HSE06 hybrid DFT gives aluminum on the gallium site near the interface of a-Al2O3 on a-InGa3Zn2O8 (a-InGa3Zn2O8 side, 1.1 Å from interface 1, site with 4 O nearest neighbors) (remark: one site in one model; shallow levels aren't counted; includes a wider rearrangement of the stack) a stable charge across the gap of amorphous InGa3Zn2O8 of 0.00 e.